- BaBi2Al2O7 (R32), -0.75% biaxial strain in the (0001) plane: r2SCAN lowest zone-centre optic mode frequency (negative when imaginary) 34.03 cm⁻¹
- Ag2ZnGeTe4 (I-4): PET-OMat-S (machine-learned potential) lowest zone-centre optic mode frequency (negative when imaginary) 27.18 cm⁻¹
- CsCdP (P63/mmc, hexagonal): vdW-DF lowest zone-centre optic mode frequency (negative when imaginary) 41.22 cm⁻¹
- Ca2La4Pb2ON (I4/mmm, tetragonal): r2SCAN lowest zone-centre optic mode frequency (negative when imaginary) 51.69 cm⁻¹
- Cd4ZnSeTe4 (R3m, rhombohedral): PET-OMat-S (machine-learned potential) lowest zone-centre optic mode frequency (negative when imaginary) 21.39 cm⁻¹, lattice thermal conductivity at 300 K, averaged over x, y and z 3.843 W/(m·K), basal-plane (⊥ c) lattice thermal conductivity at T = 300 K 3.977 W/(m·K), lattice thermal conductivity κ_L along c at 300 K 3.575 W/(m·K), directionally averaged lattice thermal conductivity at 300 K without isotope scattering 3.897 W/(m·K)
- Ga5P4Bi (R3m): SevenNet-0 (machine-learned potential) lowest zone-centre optic mode frequency (negative when imaginary) 22.54 cm⁻¹
- Ag4LiI5 (R-3m, rhombohedral): PBEsol lowest zone-centre optic mode frequency (negative when imaginary) 24.64 cm⁻¹
- CsSrH2F (P4/mmm, tetragonal), 1.5 GPa: r2SCAN lowest zone-centre optic mode frequency (negative when imaginary) 55.47 cm⁻¹, mean high-frequency relative permittivity 2.811, long-wavelength index of refraction (isotropic average) 1.677, n_e − n_o -0.007
- NbIrAgAl (F-43m, cubic): optB88-vdW lowest zone-centre optic mode frequency (negative when imaginary) 95.28 cm⁻¹
- InGa2Al2Sb5 (I-4m2, tetragonal): PBEsol lowest zone-centre optic mode frequency (negative when imaginary) 36.61 cm⁻¹, lattice thermal conductivity at 300 K, averaged over x, y and z 12.13 W/(m·K), basal-plane (⊥ c) lattice thermal conductivity at T = 300 K 14.17 W/(m·K), directionally averaged lattice thermal conductivity at 300 K without isotope scattering 12.25 W/(m·K)
- SrAl2GaSi (I4mm, tetragonal): HSE06 lowest zone-centre optic mode frequency (negative when imaginary) 108.6 cm⁻¹
- LiMn3S4F2 (P-3m1), -2% uniaxial strain along [11-20]: r2SCAN+rVV10 lowest zone-centre optic mode frequency (negative when imaginary) 29.70 cm⁻¹